{"formula": "gaseous GeF2Br2", "case": "name: dibromodifluorogermane", "xc": "binary-encounter-Bethe (BEB) theory on Hartree-Fock orbitals with an ωB97M-V threshold", "remark": "not checked against measurements", "ionization rate constant Kiz for Maxwellian electrons at Te = 2 eV [m³/s]": 1.4e-16, "ionization rate constant Kiz for Maxwellian electrons at Te = 3 eV [m³/s]": 1.5e-15, "ionization rate constant Kiz for Maxwellian electrons at Te = 5 eV [m³/s]": 1.2e-14, "ionization rate constant Kiz for Maxwellian electrons at Te = 10 eV [m³/s]": 6.9e-14}
{"formula": "gaseous VCp2", "case": "name: bis(cyclopentadienyl)vanadium", "xc": "binary-encounter-Bethe (BEB) theory on Hartree-Fock orbitals with an ωB97M-V threshold", "remark": "not checked against measurements; Hartree-Fock's electronic state may differ from DFT's", "ionization rate constant Kiz for Maxwellian electrons at Te = 2 eV [m³/s]": 1.9e-15, "ionization rate constant Kiz for Maxwellian electrons at Te = 3 eV [m³/s]": 1e-14, "ionization rate constant Kiz for Maxwellian electrons at Te = 5 eV [m³/s]": 4.7e-14, "ionization rate constant Kiz for Maxwellian electrons at Te = 10 eV [m³/s]": 2e-13}
{"formula": "gaseous Ge(O)H", "case": "name: hydridooxogermanium", "xc": "binary-encounter-Bethe (BEB) theory on Hartree-Fock orbitals with an ωB97M-V threshold", "remark": "not checked against measurements; its ionization threshold is unsure", "ionization rate constant Kiz for Maxwellian electrons at Te = 2 eV [m³/s]": 1.8e-16, "ionization rate constant Kiz for Maxwellian electrons at Te = 3 eV [m³/s]": 1.4e-15, "ionization rate constant Kiz for Maxwellian electrons at Te = 5 eV [m³/s]": 7.9e-15, "ionization rate constant Kiz for Maxwellian electrons at Te = 10 eV [m³/s]": 3.8e-14}
{"formula": "gaseous ZnMe2(NCMe)", "case": "name: (acetonitrile)dimethylzinc", "xc": "binary-encounter-Bethe (BEB) theory on Hartree-Fock orbitals with an ωB97M-V threshold", "remark": "not checked against measurements", "ionization rate constant Kiz for Maxwellian electrons at Te = 2 eV [m³/s]": 4.6e-16, "ionization rate constant Kiz for Maxwellian electrons at Te = 3 eV [m³/s]": 3.3e-15, "ionization rate constant Kiz for Maxwellian electrons at Te = 5 eV [m³/s]": 2e-14, "ionization rate constant Kiz for Maxwellian electrons at Te = 10 eV [m³/s]": 1e-13}
{"formula": "gaseous Zn(allyl)Me", "case": "name: (allyl)(methyl)zinc", "xc": "binary-encounter-Bethe (BEB) theory on Hartree-Fock orbitals with an ωB97M-V threshold", "remark": "not checked against measurements", "ionization rate constant Kiz for Maxwellian electrons at Te = 2 eV [m³/s]": 5.1e-16, "ionization rate constant Kiz for Maxwellian electrons at Te = 3 eV [m³/s]": 3.4e-15, "ionization rate constant Kiz for Maxwellian electrons at Te = 5 eV [m³/s]": 2e-14, "ionization rate constant Kiz for Maxwellian electrons at Te = 10 eV [m³/s]": 9.6e-14}
{"formula": "gaseous Ru(CO)(PF3)", "case": "name: carbonyl(trifluorophosphine)ruthenium", "xc": "binary-encounter-Bethe (BEB) theory on Hartree-Fock orbitals with an ωB97M-V threshold", "remark": "not checked against measurements; Hartree-Fock's electronic state may differ from DFT's; a ground state's spin is unsure", "ionization rate constant Kiz for Maxwellian electrons at Te = 2 eV [m³/s]": 6.4e-16, "ionization rate constant Kiz for Maxwellian electrons at Te = 3 eV [m³/s]": 3.7e-15, "ionization rate constant Kiz for Maxwellian electrons at Te = 5 eV [m³/s]": 1.9e-14, "ionization rate constant Kiz for Maxwellian electrons at Te = 10 eV [m³/s]": 8.9e-14}
{"formula": "gaseous Bi(SH)2", "case": "name: bis(sulfanyl)bismuth", "xc": "binary-encounter-Bethe (BEB) theory on Hartree-Fock orbitals with an ωB97M-V threshold", "remark": "not checked against measurements", "ionization rate constant Kiz for Maxwellian electrons at Te = 2 eV [m³/s]": 8.7e-16, "ionization rate constant Kiz for Maxwellian electrons at Te = 3 eV [m³/s]": 5.4e-15, "ionization rate constant Kiz for Maxwellian electrons at Te = 5 eV [m³/s]": 2.8e-14, "ionization rate constant Kiz for Maxwellian electrons at Te = 10 eV [m³/s]": 1.2e-13}
{"formula": "gaseous MoSF4", "case": "name: tetrafluorosulfidomolybdenum", "xc": "binary-encounter-Bethe (BEB) theory on Hartree-Fock orbitals with an ωB97M-V threshold", "remark": "not checked against measurements; Hartree-Fock's electronic state may differ from DFT's", "ionization rate constant Kiz for Maxwellian electrons at Te = 2 eV [m³/s]": 7.3e-17, "ionization rate constant Kiz for Maxwellian electrons at Te = 3 eV [m³/s]": 8.1e-16, "ionization rate constant Kiz for Maxwellian electrons at Te = 5 eV [m³/s]": 7e-15, "ionization rate constant Kiz for Maxwellian electrons at Te = 10 eV [m³/s]": 4.7e-14}
{"formula": "gaseous SiFBrI", "case": "name: bromofluoroiodosilyl radical", "xc": "binary-encounter-Bethe (BEB) theory on Hartree-Fock orbitals with an ωB97M-V threshold", "remark": "not checked against measurements", "ionization rate constant Kiz for Maxwellian electrons at Te = 2 eV [m³/s]": 4.6e-16, "ionization rate constant Kiz for Maxwellian electrons at Te = 3 eV [m³/s]": 3.5e-15, "ionization rate constant Kiz for Maxwellian electrons at Te = 5 eV [m³/s]": 2.1e-14, "ionization rate constant Kiz for Maxwellian electrons at Te = 10 eV [m³/s]": 9.7e-14}
{"formula": "gaseous Zn(CF3)", "case": "name: (trifluoromethyl)zinc", "xc": "binary-encounter-Bethe (BEB) theory on Hartree-Fock orbitals with an ωB97M-V threshold", "remark": "not checked against measurements", "ionization rate constant Kiz for Maxwellian electrons at Te = 2 eV [m³/s]": 2.1e-16, "ionization rate constant Kiz for Maxwellian electrons at Te = 3 eV [m³/s]": 1.3e-15, "ionization rate constant Kiz for Maxwellian electrons at Te = 5 eV [m³/s]": 7.2e-15, "ionization rate constant Kiz for Maxwellian electrons at Te = 10 eV [m³/s]": 3.8e-14}
{"formula": "gaseous StBu", "case": "name: tert-butanethiyl radical", "xc": "binary-encounter-Bethe (BEB) theory on Hartree-Fock orbitals with an ωB97M-V threshold", "remark": "not checked against measurements", "ionization rate constant Kiz for Maxwellian electrons at Te = 2 eV [m³/s]": 3.5e-16, "ionization rate constant Kiz for Maxwellian electrons at Te = 3 eV [m³/s]": 2.7e-15, "ionization rate constant Kiz for Maxwellian electrons at Te = 5 eV [m³/s]": 1.8e-14, "ionization rate constant Kiz for Maxwellian electrons at Te = 10 eV [m³/s]": 9.5e-14}
{"formula": "gaseous Sn(NMe2)4", "case": "name: tetrakis(dimethylamido)tin (TDMASn)", "xc": "binary-encounter-Bethe (BEB) theory on Hartree-Fock orbitals with an ωB97M-V threshold", "remark": "not checked against measurements", "ionization rate constant Kiz for Maxwellian electrons at Te = 2 eV [m³/s]": 1.3e-15, "ionization rate constant Kiz for Maxwellian electrons at Te = 3 eV [m³/s]": 8.3e-15, "ionization rate constant Kiz for Maxwellian electrons at Te = 5 eV [m³/s]": 4.7e-14, "ionization rate constant Kiz for Maxwellian electrons at Te = 10 eV [m³/s]": 2.4e-13}